We ran HSE06 + spin-orbit coupling on electrons in SrCaAs2O7 in P-1 and found that its thermopower S with 1e+18 carriers/cm³ at 600 K is -487 uV/K, its thermopower S with 1e+19 carriers/cm³ at 600 K is -292 uV/K and its thermopower S with 1e+20 carriers/cm³ at 600 K is -120 uV/K.
We ran hybrid DFT (HSE06) on Zn 2p3/2 core electrons in Mg5ZnO6 in C2/m and found that its binding energy relative to the valence band maximum is 1016.50 eV.